formula	symmetry	case	theory	remark	surface formation energy [J m-2]
Fe3Ga2	R-3m	(11-20) surface, 8.1 Å film	LDA	doubtful: it includes the strain energy of another functional's geometry	2.27
GaIn2Te3	C2/m	(100) surface, thickness t = 12.8 Å	LDA	doubtful: it includes the strain energy of another functional's geometry	0.46
Pt3Ni7	Pmm2	(110) surface, 8.4 Å film	LDA	doubtful: it includes the strain energy of another functional's geometry	2.58
AgTeSe4	P2/c	(110) surface, 7.9 Å film	PET-OMat-S (machine-learned potential)	-	0.05
MgPb4Se5	C2/m	(100) surface, thickness t = 6.1 Å	HSE06	-	0.34
As3Ba	P21/c	(010) surface, thickness t = 15.7 Å	PBEsol	-	0.47
TaMoN2	P-6m2	(11-20) surface, 4.3 Å film	BEEF-vdW	doubtful: it includes the strain energy of another functional's geometry	2.59
AsNa2Tl	P21/m	(010) surface, thickness t = 4.5 Å	PET-OMat-S (machine-learned potential)	-	0.28
Cl2FrI	R-3m	(10-10) surface, thickness t = 10.9 Å	PBEsol	-	0.11
Hf5Zn	Cmmm	(010) surface, thickness t = 19.4 Å	PET-OMat-S (machine-learned potential)	-	1.70
stannite Cu2HgGeTe4	I-42m	(100) surface, 9.2 Å film	r²SCAN	-	0.49
CsRbS4Sb2	C2	(100) surface, thickness t = 11.8 Å	r²SCAN	-	0.22
C2SbSc4Te	P-6m2	(11-20) surface, thickness t = 6.9 Å	PET-MAD-S 1.6 (machine-learned potential)	-	1.23
ClKORb2	Cmcm	(110) surface, thickness t = 15.8 Å	r²SCAN	-	0.29
Cd2SeTe	P4/nmm	(100) surface, thickness t = 4.2 Å	PBEsol	-	0.34
Al7Ca3Cu2	C2/m	(100) surface, thickness t = 13.5 Å	SG4	doubtful: it includes the strain energy of another functional's geometry	1.18
La2Mg	P4/mmm	(110) surface, thickness t = 10.6 Å	HSE06	doubtful: it includes the strain energy of another functional's geometry	0.77
Te4W3	R-3	(0001) surface, thickness t = 7.8 Å	r²SCAN	-	0.71
TiTa2W2Mo4	C2/m	(100) surface, 12.8 Å film	vdW-DF	doubtful: it includes the strain energy of another functional's geometry	3.01
MoNi2	P6/mmm	(10-11) surface, 10.2 Å film	r2SCAN+rVV10	-	3.16
Au2CsP	Cmcm	(110) surface, thickness t = 8.7 Å	GAM	doubtful: it includes the strain energy of another functional's geometry	0.37
BiCaMg	I4/mmm	(100) surface, thickness t = 4.5 Å	PBEsol	-	0.72
Al2FeSc	P4/mmm	(110) surface, thickness t = 8.3 Å	HSE06	doubtful: it includes the strain energy of another functional's geometry	1.43
Cl2KTl	R3m	(11-20) surface, thickness t = 4.3 Å	SevenNet-l3i5 (machine-learned potential)	-	0.12